- ZnAg2Br2I2 in #1: RS-DDH computed minimum direct band gap 3.736 eV
- TiSHCl in #160: r2SCAN+D3(BJ) computed minimum direct band gap 1.605 eV
- AlCoNbLi in #216: LDA computed minimum direct band gap 1.024 eV
- Y2SSe2 in #12: CAM-B3LYP computed minimum direct band gap 5.489 eV
- Sr2SiPtO6 in #87, at the lattice parameters of Sr2TiPtO6: N12-SX computed minimum direct band gap 1.706 eV
- InKBr3 in #146, at the lattice parameters of KInCl3: HSE06 computed minimum direct band gap 2.163 eV, direction-averaged hole mass mh (harmonic mean) 0.883 mₑ
- ruthenium tetroxide (RuO4) in #15, (100) in-plane biaxial strain of -3%: evGW0@r2SCAN computed minimum direct band gap 5.074 eV
- C8H4N2 in P21/c, at 1.5 GPa: evGW@r2SCAN computed minimum direct band gap 6.036 eV
- Ga4BPAs4 in #44, (100) in-plane biaxial strain of -1%: PBE0 computed minimum direct band gap 1.638 eV
- ordered Cd0.5Hg0.5S in #33, (001) in-plane biaxial strain of +0.75%: HSE06 computed minimum direct band gap 1.290 eV, direction-averaged hole mass mh (harmonic mean) 0.312 mₑ, elastic strain energy 0.883 meV/atom, avg. in-plane stress (+ = tension) 0.733 GPa
- Mg2LaTaO6 in R-3, at 7.5 GPa: HSE06 computed minimum direct band gap 6.003 eV, optical transition energy (median) 10.55 eV
- sodium hydride (NaH) in #186, at the lattice parameters of AgH: WC computed minimum direct band gap 4.534 eV